DFT results

TaW2Mo intermetallic (Immm, No. 71), (010) slab, film thickness 4.5 Å by vdW-DF3-opt1 -> density of states within about 0.2 eV of the Fermi level 1.299 states/eV per atom
(010)-oriented CsAsH2 surface (Cm, No. 8), film thickness 8.9 Å by HSE06 -> ionization energy 3.73 eV
Li2CoSnS4 (Pc), Na substituting for Li (site 2 of 2), 1 in 8 by r2SCAN+rVV10 -> substitution energy 0.44 eV
Ga4B3As7 (Cm, No. 8), neutral vacant gallium site (site 3 of 4), 42 atoms per supercell by r2SCAN -> calculated gap between filled and empty levels 0.000 eV
(100)-oriented Hf2Zr2CN surface (Cmmm, No. 65), film thickness 3.8 Å by PBEsol -> surface energy 2.27 J/m2
AgGe2AsP2 (Cc, No. 9) by PBEsol+D3 (remark: doubtful: it includes the strain energy of another functional's geometry) -> energy of mixing from AgGe2P3 and AgGe2As3 in the Cc structure 13.73 meV/atom
SrCo3B2 (P6/mmm), neutral B vacancy, 36-atom cell by HISS -> density of states within about 0.4 eV of the Fermi level 0.206 states/eV per atom
Ta4Nb intermetallic (I4/m, No. 87) by PBEsol (remark: without LO-TO splitting) -> highest zone-center phonon frequency 182 cm-1
Sc2Te3 (P21/m), (010) surface, 4.1 Å film by MS1 -> ionization energy 5.82 eV
calcium titanium nitride CaTi2N3 (Immm, No. 71), (010) slab, film thickness 4.1 Å by LDA -> density of states within about 0.2 eV of the Fermi level 0.480 states/eV per atom
BaSrPdAg intermetallic (F-43m, No. 216), (110) slab, film thickness 13.5 Å by MS1 -> work function 2.09 eV
Pd4Au5 (I4/mmm), (100) surface, 8.5 Å film by PBEsol -> density of states within about 0.2 eV of the Fermi level 0.932 states/eV per atom